{"formula": "Ti2Pt2AlSb", "sg": "I-42d", "case": "helium interstitial (He_{i})", "xc": "r2SCAN", "interstitial helium binding energy [eV]": -1.22, "partial atomic volume of a single added He atom [Å³]": 3.1, "net cell magnetic moment change ΔM for one added He atom [μ_B]": 0.00}
{"formula": "LiSrLa3ZnSb2O12", "sg": "Pc", "case": "(010)-oriented surface", "xc": "r2SCAN", "E_surf [J m⁻²]": 1.19}